First-principles data

- Ca$_{2}$CuO$_{3}$ (space group Immm), substitutional Zr impurity at the Ca site, 1 in every 10 substituted: r2SCAN unit-cell edge length a 3.204 Å, cell parameter along the b axis 3.724 Å, c 12.46 Å, average distance from the dopant site to its 7 nearest neighbors 2.227 Å, ΔV$_{atom}$/V$_{atom}$ -0.073 %
- Ta$_{2}$S$_{3}$ (110) surface (space group P2$_{1}$/m), 5.7 Å thin film: HSE06 theoretical direct band gap 0.471 eV